Simulation summary

| Formula | Space group | Case | Method | Remark | Result |
|---|---|---|---|---|---|
| Si | Fd-3m | Pb on Si's site at the 90° Shockley partial, Burgers vector 1/6⟨112⟩, line along ⟨110⟩, glide plane (111), core structure: glide set, with the double-period reconstruction, one defect per 15.4 Å of line | dielectric-dependent r²SCAN hybrid on r²SCAN geometries | the same calculation in r2SCAN missed its lab check | E_b to the dislocation (q = 0, E_b > 0 attractive) 0.63 eV |
| SiC | No. 186 | Al on Si's site at the Si core of the basal 30° Shockley partial, 4H polytype, Burgers vector 1/3⟨1-100⟩, line along ⟨11-20⟩, glide plane (0001), core structure: glide set, with its core atoms paired along the line, one defect per 12.3 Å of line | r2SCAN | this method missed its lab check in Si | binding energy to the dislocation (positive = attractive) at a Fermi level 0.44 eV above the VBM 1.42 eV; binding energy to the dislocation (positive = attractive) at a Fermi level 2.44 eV above the VBM 0.35 eV |
| GaAs | No. 216 | interstitial H at the Ga core of the 90° Shockley partial, Burgers vector 1/6⟨112⟩, line along ⟨110⟩, glide plane (111), core structure: glide set, with the double-period reconstruction, one defect per 16.0 Å of line | dielectric-dependent r²SCAN hybrid on r²SCAN geometries | the same calculation in r2SCAN missed its lab check in Si; includes the potential of a charged line, which depends on the cell | E_b to the dislocation (q = +1, E_b > 0 attractive) 1.59 eV |
| W | No. 229 | Ta on W's site at the 1/2⟨111⟩ screw dislocation, Burgers vector b = 1/2⟨111⟩, ξ = ⟨111⟩, linear defect density of 1 per 8.2 Å | r²SCAN on PBEsol geometries | this method missed its lab check; only the best place tried, as it's hardly bound or is repelled | defect–dislocation interaction energy, with attraction counted as positive 0.00 eV |